Compound	Space group	Functional	Result
Be2Si2As3P	C2	HSE06	average distance d<sub>avg</sub> from P to the 4 nearest atoms 2.223 Å; average distance d<sub>avg</sub> from As to the 4 nearest atoms 2.302 Å
Ga2In6Sb5PAs2	Cm	r2SCAN	average distance d<sub>avg</sub> from P to the 4 nearest atoms 2.584 Å; average distance d<sub>avg</sub> from Sb to the 4 nearest atoms 2.768 Å
In<sub>5</sub>GaP<sub>2</sub>Sb<sub>4</sub>	Cm	r2SCAN	average distance d<sub>avg</sub> from P to the 4 nearest atoms 2.595 Å
Cd<sub>2</sub>Sn<sub>2</sub>As<sub>3</sub>P	Fmm2	r2SCAN	average distance d<sub>avg</sub> from P to the 4 nearest atoms 2.556 Å
InGa<sub>2</sub>Al<sub>3</sub>Sb<sub>4</sub>P<sub>2</sub>	P1	r2SCAN	average distance d<sub>avg</sub> from P to the 4 nearest atoms 2.437 Å
Co<sub>4</sub>As<sub>3</sub>PS<sub>4</sub>	Cm	r2SCAN	average distance d<sub>avg</sub> from P to the 4 nearest atoms 2.243 Å; average distance d<sub>avg</sub> from As to the 4 nearest atoms 2.310 Å
Ga<sub>4</sub>AlN<sub>2</sub>AsP<sub>2</sub>	Pm	r2SCAN	average distance d<sub>avg</sub> from P to the 4 nearest atoms 2.298 Å; average distance d<sub>avg</sub> from As to the 4 nearest atoms 2.358 Å
In<sub>5</sub>Sb<sub>2</sub>PS<sub>3</sub>	Pmm2	HSE06	average distance d<sub>avg</sub> from P to the 4 nearest atoms 2.575 Å
AuPO<sub>4</sub>	C2/c	r2SCAN	average distance d<sub>avg</sub> from P to the 4 nearest atoms 1.543 Å
InGa6P3NSb3	Cm	r2SCAN	average distance d<sub>avg</sub> from P to the 4 nearest atoms 2.426 Å; average distance d<sub>avg</sub> from N to the 4 nearest atoms 2.096 Å
AsPN<sub>2</sub>F<sub>4</sub>	Cm	HSE06+D3	average distance d<sub>avg</sub> from P to the 4 nearest atoms 1.550 Å; average distance d<sub>avg</sub> from As to the 4 nearest atoms 1.697 Å
In3AlN2AsP	P1	r2SCAN	average distance d<sub>avg</sub> from P to the 4 nearest atoms 2.518 Å
Mo<sub>2</sub>As<sub>2</sub>P	Cm	r2SCAN	average distance d<sub>avg</sub> from P to the 4 nearest atoms 2.455 Å; average distance d<sub>avg</sub> from As to the 4 nearest atoms 2.533 Å
InGa<sub>4</sub>PN<sub>3</sub>Sb	Cm	r2SCAN	average distance d<sub>avg</sub> from P to the 4 nearest atoms 2.336 Å; average distance d<sub>avg</sub> from N to the 4 nearest atoms 2.060 Å
In<sub>5</sub>AlAs<sub>2</sub>P<sub>2</sub>Sb<sub>2</sub>	Pm	r2SCAN	average distance d<sub>avg</sub> from P to the 4 nearest atoms 2.591 Å; average distance d<sub>avg</sub> from As to the 4 nearest atoms 2.639 Å
La4Cu8Ge2SbP5	Fmm2	r2SCAN	average distance d<sub>avg</sub> from P to the 4 nearest atoms 2.423 Å
Sc<sub>2</sub>V<sub>2</sub>AsP<sub>3</sub>O<sub>16</sub>	Cm	r2SCAN	average distance d<sub>avg</sub> from P to the 4 nearest atoms 1.540 Å; average distance d<sub>avg</sub> from As to the 4 nearest atoms 1.689 Å
Zn<sub>2</sub>Si<sub>2</sub>AsP<sub>3</sub>	C2	PBEsol	average distance d<sub>avg</sub> from P to the 4 nearest atoms 2.306 Å; average distance d<sub>avg</sub> from As to the 4 nearest atoms 2.389 Å
In5As2P2Sb	P1	r2SCAN	average distance d<sub>avg</sub> from P to the 4 nearest atoms 2.574 Å
In<sub>8</sub>Bi<sub>7</sub>P	Imm2	r2SCAN	average distance d<sub>avg</sub> from P to the 4 nearest atoms 2.662 Å
In8AsP2Sb5	Cm	r2SCAN	average distance d<sub>avg</sub> from P to the 4 nearest atoms 2.625 Å; average distance d<sub>avg</sub> from As to the 4 nearest atoms 2.691 Å
ScAg<sub>3</sub>P<sub>2</sub>O<sub>8</sub>	C2/m	HSE06	average distance d<sub>avg</sub> from P to the 4 nearest atoms 1.536 Å
In4Nb2VPO16	Imm2	HSE06	average distance d<sub>avg</sub> from P to the 4 nearest atoms 1.552 Å
In<sub>10</sub>N<sub>2</sub>As<sub>3</sub>PSb<sub>4</sub>	Pm	PBEsol	average distance d<sub>avg</sub> from P to the 4 nearest atoms 2.562 Å; average distance d<sub>avg</sub> from As to the 4 nearest atoms 2.626 Å